First-principles data

EuCuSb [P63/mmc], Ge_Sb defect, 1 in every 8 substituted by DFT-HSE06 (remark: doubtful) => DOS near EF (about ±0.4 eV) 0.206 states/eV per atom
(111)-oriented Pt3In8Ga surface [Pm-3m], 7.4 Å slab by DFT-PBEsol => surface energy σ 0.76 J/m²